Calculated properties

compound & system & method & remark & result \\
\hline
Al(CH$_{3}$)$_{2}$F* → Al(CH$_{3}$)F* + CH$_{3}$* on the Al-terminated γ-TiAl (110) surface & - & optB88-vdW//rev-vdW-DF2 & this method puts whole depositions too far uphill & reaction energy with each species adsorbed separately 0.01 eV \\
PSG with a 1:8 P:Si atomic ratio (modeled as Si$_{32}$P$_{4}$O$_{74}$) & reaction P=O + NH3 → P(NH2)-OH of one molecule with one P=O bond, at one 1.46 Å bond picked as typical, with the attacked P bonded to O at 1.46, O at 1.55, O at 1.57 and O at 1.58 Å, and the double bond's O to 1 P & PBE0-D3(BJ) on r2SCAN+rVV10 geometries & the same calculation in r2SCAN+rVV10 missed its lab check on reaction energies; the glass is a bond-switching model & energy of the product minus that of the free molecule plus the empty glass 0.79 eV \\